First-principles data

Q: What does ωB97M-V/SMD//B3LYP-D4 give for the aqueous oxidation of the Si-Ge bond of SiH2-Ge on an edge of a ten-atom cage cut from silicon and capped with H, as on a (100) face, with Si elsewhere (a cluster model of SiGe) by H2O2 (reactants plus 3 explicit H2O, etchant conc. 1 M, multistep oxidative route) (remark: this method missed its lab check; in ωB97M-V/SMD it lies below a neighboring minimum, so is no barrier from that side)?
A: The relative Gibbs free energy of TS1 (Si-O bond forming and 2 H transfers, 25 °C, separated reactants set to zero) is 96.4 kJ/mol.